Calculations on the dissociation of an isolated FeH2(CO) molecule into FeH(CO) and H⁻ upon capture of a free electron with r²SCAN-D4//ωB97X-D3(BJ) (remark: not checked against measurements; a ground state's spin is unsure) yield a reaction threshold energy from thermochemistry at 0 K of 0.92 eV.

Calculations on the dissociative (e,2e) ionization of gas-phase GaF2(NH2) to NH2⁺ and neutral GaF2 with CCSD(T)//ωB97X-D3(BJ) (remark: not checked against measurements) yield a reaction threshold energy from thermochemistry at 0 K of 14.94 eV.

Calculations on the gas-phase dissociative electron attachment e⁻ + GaH(OMe) → GaH⁻ + OCH3 with ωB97M-V//ωB97X-D3(BJ) (remark: not checked against measurements) yield a reaction threshold energy from thermochemistry at 0 K of 2.16 eV.

With B2GP-PLYP-D3(BJ)//ωB97X-D3(BJ), we obtain for the gas-phase dissociative electron attachment e⁻ + Mo(O)MeCl → MoOCl⁻ + CH3 (remark: not checked against measurements; a ground state's spin is unsure) a reaction threshold energy from thermochemistry at 0 K of 1.35 eV.

With PBE0-D3(BJ)//ωB97X-D3(BJ), we obtain for electron attachment to an isolated C2H5Cl molecule with dissociation into neutral CH2Cl and the CH3⁻ anion (parent molecule: chloroethane) (remark: not checked against measurements) a reaction threshold energy from thermochemistry at 0 K of 3.74 eV.

Calculations on the gas-phase dissociative ionization e⁻ + SbH2(iPr) → SbH2 + iPr⁺ + 2 e⁻ with r²SCAN-D4//ωB97X-D3(BJ) (remark: not checked against measurements) yield a reaction threshold energy from thermochemistry at 0 K of 9.28 eV.

With ωB97M-V//ωB97X-D3(BJ), we obtain for the gas-phase dissociative electron attachment e⁻ + Rh(Me-amd)(CO) → Rh(Me-amd)⁻ + CO (Me-amd: N,N'-dimethylacetamidinato) (remark: not checked against measurements; a ground state's spin is unsure) a reaction threshold energy from thermochemistry at 0 K of 1.89 eV.

Calculations on the gas-phase dissociative electron attachment e⁻ + CuF(dmap) → Cu(dmap)⁻ + F (dmap: 1-dimethylamino-2-propoxo) with B2GP-PLYP-D3(BJ)//ωB97X-D3(BJ) (remark: not checked against measurements) yield a reaction threshold energy from thermochemistry at 0 K of 3.58 eV.

With r²SCAN-D4//ωB97X-D3(BJ), we obtain for the gas-phase dissociative ionization e⁻ + CH2OMe → CH3OCH⁺ + H + 2 e⁻ (parent molecule: methoxymethyl radical) (remark: not checked against measurements) a reaction threshold energy from thermochemistry at 0 K of 11.68 eV.

Calculations on the gas-phase dissociative ionization e⁻ + CuCp(PF3) → CuCp⁺ + PF3 + 2 e⁻ with PBE0-D3(BJ)//ωB97X-D3(BJ) (remark: not checked against measurements) yield a reaction threshold energy from thermochemistry at 0 K of 9.38 eV.

With PBE0-D3(BJ)//ωB97X-D3(BJ), we obtain for the gas-phase dissociative ionization e⁻ + GaMeCl2 → GaCl2 + CH3⁺ + 2 e⁻ (remark: not checked against measurements) a reaction threshold energy from thermochemistry at 0 K of 13.11 eV.

With ωB97M-V//ωB97X-D3(BJ), we obtain for the reaction Al(SiCl3)Cl2(g) + e⁻ → AlCl2⁺(g) + SiCl3⁻(g) + e⁻ (remark: not checked against measurements) a reaction threshold energy from thermochemistry at 0 K of 7.76 eV.

With B2GP-PLYP-D3(BJ)//ωB97X-D3(BJ), we obtain for the gas-phase ion-pair formation e⁻ + AlCl(SH) → Al(SH)⁺ + Cl⁻ + e⁻ (remark: not checked against measurements) a reaction threshold energy from thermochemistry at 0 K of 8.25 eV.

Calculations on the gas-phase dissociative ionization e⁻ + CH3CHF → C2H3F⁺ + H + 2 e⁻ (parent molecule: 1-fluoroethyl radical) with CCSD(T)//ωB97X-D3(BJ) (remark: not checked against measurements) yield a reaction threshold energy from thermochemistry at 0 K of 11.80 eV.

Calculations on the gas-phase dissociative ionization e⁻ + Cr(acac) → Cr⁺ + acac + 2 e⁻ (acac: acetylacetonato) with r²SCAN-D4//ωB97X-D3(BJ) (remark: not checked against measurements) yield a reaction threshold energy from thermochemistry at 0 K of 10.72 eV.

With CCSD(T)//ωB97X-D3(BJ), we obtain for the gas-phase dissociative electron attachment e⁻ + SiOBr2 → SiOBr + Br⁻ (remark: not checked against measurements) a reaction threshold energy from thermochemistry at 0 K of 0.25 eV.

With B2GP-PLYP-D3(BJ)//ωB97X-D3(BJ), we obtain for the gas-phase dissociative electron attachment e⁻ + GeMe3(iPr) → GeMe2(iPr)⁻ + CH3 (remark: not checked against measurements) a reaction threshold energy from thermochemistry at 0 K of 2.13 eV.

Calculations on the gas-phase dissociative ionization e⁻ + InMeF2 → InMeF + F⁺ + 2 e⁻ with B2GP-PLYP-D3(BJ)//ωB97X-D3(BJ) (remark: not checked against measurements) yield a reaction threshold energy from thermochemistry at 0 K of 22.09 eV.

Calculations on the electron-impact fragmentation of RuH2Cl2 gas into a rearranged RuH2Cl⁺ cation and the atomic anion Cl⁻ with PBE0-D3(BJ)//ωB97X-D3(BJ) (remark: not checked against measurements; a ground state's spin is unsure) yield a reaction threshold energy from thermochemistry at 0 K of 8.44 eV.

With r²SCAN-D4//ωB97X-D3(BJ), we obtain for the gas-phase ion-pair formation e⁻ + SiCl2(NH3) → SiCl2⁻ + NH3⁺ + e⁻ (remark: not checked against measurements) a reaction threshold energy from thermochemistry at 0 K of 9.50 eV.

With r²SCAN-D4//ωB97X-D3(BJ), we obtain for the gas-phase dissociative ionization e⁻ + SiF3(OCH2CF3) → SiF3 + OCH2CF3⁺ (rearranged) + 2 e⁻ (remark: not checked against measurements) a reaction threshold energy from thermochemistry at 0 K of 13.00 eV.

Calculations on the dissociation of an isolated GaClBr molecule into GaCl and Br⁻ upon capture of a free electron with PBE0-D3(BJ)//ωB97X-D3(BJ) (remark: not checked against measurements) yield a reaction threshold energy from thermochemistry at 0 K of -1.65 eV.

Calculations on the gas-phase dissociative electron attachment e⁻ + Ga(tBu) → Ga⁻ + tBu with r²SCAN-D4//ωB97X-D3(BJ) (remark: not checked against measurements; an atom's spin-orbit lowering may be too small) yield a reaction threshold energy from thermochemistry at 0 K of 1.50 eV.

With r²SCAN-D4//ωB97X-D3(BJ), we obtain for the gas-phase dissociative ionization e⁻ + Si(CF3)F2 → Si(CF3)F + F⁺ + 2 e⁻ (remark: not checked against measurements) a reaction threshold energy from thermochemistry at 0 K of 22.84 eV.